Computed values

a-InGaZnO$_4$ cooled at a rate of 3 × 10¹² K/s, In atom (bonded to 6 O; 2.81 Å from the defect) at interstitial H (charge -1; as a hydroxyl; nearest metals Ga at 2.4 Å, In at 2.5 Å, In at 2.8 Å, In at 3.2 Å and Zn at 3.3 Å) by LAK on r²SCAN geometries (remark: such values missed their lab check, which had only other elements; a learned potential made the glass; it may ionize in a larger cell; metals trap two of the electrons, and in HSE06 such forms are almost never as stable as charge +1; includes a lasting rearrangement of the glass) -> quadrupole coupling C_Q of ¹¹⁵In 173 MHz